compound & space group & case & method & remark & result \\
\hline
HgCd3 & P63/mmc & - & r²SCAN & - & bulk modulus 47 GPa \\
hedenbergite (FeCaSi2O6) & - & (001) surface & r²SCAN & perhaps lowered by a distortion & surface energy 1.15 J/m2 \\
K3Se2S & No. 189 & - & r²SCAN & - & density 2.56 g/cm³; energy above competing phases 0 meV/atom; cohesive energy 2.88 eV/atom \\
CuZr4P & No. 124 & - & r²SCAN & - & magnetic moment 0.00 μB/atom \\